Calculated properties

uncovered (111) face of CoSi2 with a terminal silicon–cobalt–silicon trilayer, C atom (in C4F5; bonded to 2 C, and to Co of the surface) of reacted hexafluorobutadiene (split into C4F5 (on Co and Si) and F (on Si)), surface coverage 0.91 nm⁻²; RPBE ΔSCF on r²SCAN+rVV10 geometries (remark: its lab check passed, but had no case like this; other products may be lower); C 1s BE (vs. EF, one-point calibration to experiment) 283.15 eV
CoCp2 adsorbed on Mo(110), with half a layer of O in threefold hollows (2×1), not dissociated, surface concentration 0.89E14 cm-2; r²SCAN+rVV10; slab deformation energy 0.03 eV; E(adsorbate in adsorbed geometry) − E(relaxed free adsorbate) 0.13 eV; ΔE_int of the deformed adsorbate and slab -1.52 eV; nonlocal vdW term of the adsorption energy -0.56 eV
amorphous InGaZnO4 quenched at 3 K/ps, Zn atom (bonded to 4 O; 3.69 Å from the defect) at an O vacancy holding two H (charge +2; as one H on metal and a hydroxyl; the missing O was bonded to 2 In, 1 Ga and 1 Zn; nearest metals Ga at 1.9 Å, Zn at 2.1 Å, In at 2.3 Å, In at 2.5 Å and Zn at 3.3 Å); r2SCAN meta-GGA (remark: such values missed their lab check; a learned potential made the glass); C_Q(⁶⁷Zn) -19.6 MHz; electric field gradient asymmetry parameter 0.45
cleavage of chlorine from surface-bound SiClOH, with SiOH and Cl both staying adsorbed, on Mo5Si3(110) terminated by silicon; RPBE//rev-vdW-DF2; activation energy from the adsorbed reactant 0.88 eV
H-covered Si(001)-2×1, strained by +1.5% in its plane, reaction H* + H* → H2(g) (recombinative desorption) at the two atoms of one dimer (Si-H and Si-H), 2.44 nm² cell; rev-vdW-DF2//r²SCAN+rVV10 (remark: r2SCAN+rVV10 missed its lab check on barriers); activation energy 2.51 eV; reverse reaction barrier relative to the adsorbed product state 0.60 eV
magnesium- and zirconium-codoped wurtzite AlN, with 16.7% and 16.7% of cation sites occupied, respectively, (0001) film, equibiaxial strain +3%, one SQS realization (Al32Mg8Zr8N48), single polarization domain; DFT-LDA (remark: not checked against measurements); stiffness tensor element c11 277 GPa; stiffness tensor element c12 128 GPa; stiffness tensor element c13 128 GPa; stiffness tensor element c33 138 GPa; stiffness tensor element c44 115 GPa
Ti substituting for Si at the coincidence interface of C54 TiSi2(001) with bcc Ta(110), one antisite atom per 1.18 nm², matched at 6:15 surface cells, rotated by 10.7°, Ta strained by 1.6% and 0.2%, with a the shortest axis and c the longest; GGA-PBEsol (remark: the same calculation in r2SCAN missed its lab check; an idealized interface, with no sites tried inside the Ta; the conductor would break within itself first); Rice–Wang change in the work of separation per antisite atom on the TiSi2 fracture surface (negative if embrittling) 0.13 eV
InBr3(CO) → InBr3 + CO (gas phase); r²SCAN-D4//ωB97X-D3(BJ) (remark: not checked against measurements); bond strength (BDE, 0 K) 0.32 eV
parallel bilayer InSe with AbbA BccB stacking, compressive normal stress of 8 GPa across the layers, letters run bottom to top, capital letters denote anions; HSE06 on r²SCAN+rVV10 geometries (remark: not checked against measurements); highest valence-band energy minus the top-side vacuum energy, at 0.19 of the way from the Γ point to the K point -5.770 eV; wavefunction weight on layer 1 from the bottom at the valence band edge Ev 52 %; wavefunction weight on layer 2 from the bottom at the valence band edge Ev 48 %; vacuum-aligned CBM at the Gamma point (top-side vacuum reference) -4.238 eV; fraction of the CBM probability density in layer 1 from the bottom 43 %; fraction of the CBM probability density in layer 2 from the bottom 57 %
polar orthorhombic (Pca21) HfO2, film orientation (011), biaxial strain +3%, switching mode uniform, path with polar and spacer layers exchanged; r²SCAN+rVV10; V‡ per cation site 35.16 Å3; calculated bandgap (at the transition state) 5.58 eV
gaseous TaH2F, name: fluorodihydridotantalum; binary-encounter-Bethe (BEB) theory on Hartree-Fock orbitals with an ωB97M-V threshold (remark: not checked against measurements; Hartree-Fock's electronic state may differ from DFT's); total electron-impact ionization cross section Q_ion(10 eV) 0.362 Å²; total electron-impact ionization cross section Q_ion(12 eV) 0.779 Å²; total electron-impact ionization cross section Q_ion(15 eV) 1.82 Å²; total electron-impact ionization cross section Q_ion(20 eV) 3.35 Å²; total electron-impact ionization cross section Q_ion(30 eV) 5.36 Å²; total electron-impact ionization cross section Q_ion(50 eV) 6.69 Å²
cubic boron arsenide (F-43m), carbon at the boron position, neutral charge state with 1 unpaired electron; r2SCAN meta-GGA (remark: rough, as its electronic state depends on the k-points; sensitive to a small gap between the defect's levels); on-site IFC of C (softest axis) 12.8 eV/Å²; on-site force constant of C along the intermediate principal axis 12.8 eV/Å²; on-site IFC of C (stiffest axis) 15.0 eV/Å²
lone Al adatom on the bare (010) face of NiSi (space group No. 62 in the Pnma setting, b shortest); transition-state theory on r²SCAN+rVV10 (remark: this method missed its lab check on barriers; probably depends on the cell's size; the thin slab distorts; the surface is metastable, as it has a lower form); adatom hop rate per path along the second-easiest diffusion direction at 25 °C 1e-11 s⁻¹; adatom hop rate per path along the second-easiest diffusion direction at 100 °C 6.5e-07 s⁻¹; adatom hop rate per path along the second-easiest diffusion direction at 250 °C 0.20 s⁻¹; adatom hop rate per path along the second-easiest diffusion direction at 400 °C 220 s⁻¹
a-In-Zn-O (cation ratio In:Zn = 2:1), O atom (bonded to 3 In and 1 Zn; 3.87 Å from the defect) at interstitial H (charge -1; as H on metal; nearest metals Zn at 1.7 Å, In at 2.0 Å, Zn at 2.7 Å, In at 2.8 Å and In at 3.2 Å); r2SCAN meta-GGA (remark: such values missed their lab check; a learned potential made the glass; usually not the lowest form at this charge); C_Q(¹⁷O) 2.09 MHz; electric field gradient asymmetry parameter 0.66
elementary step *Al(CH3CH(CH2)CH3)2Cl → *Al(CH3CH(CH2)CH3)Cl + *CH3CH(CH2)CH3 over the Al–Rh-terminated RhAl (110) facet; harmonic transition-state theory on optB88-vdW//rev-vdW-DF2 (remark: the same calculation in rev-vdW-DF2 missed its lab check on barriers; an adsorbate has partly split); 200 °C forward rate constant, log10(k/s⁻¹) 6.7; 300 °C forward rate constant, log10(k/s⁻¹) 7.8; 400 °C forward rate constant, log10(k/s⁻¹) 8.5
gaseous IrCp(C2H4)2, name: (cyclopentadienyl)bis(ethylene)iridium; ωB97M-V without VV10//ωB97X-D3(BJ) (remark: not checked against measurements); isotropic static electronic polarizability 20.1 Å3